First-principles data

| formula | case | method | remark | bond length Br-Ti [Å] | height above the adsorbate-free surface's top heavy atom [Å] |
|---|---|---|---|---|---|
| bare CoSi2(111), ending in a Si-Co-Si trilayer | Br atom (bonded to Ti; one of 2 alike) of intact adsorbed TiBr4, coverage 0.91 per nm² | r²SCAN+rVV10 | partly dissociated, with a bond stretched by over 18%; at best metastable, as a reacted form is lower | 2.36 | 3.2 |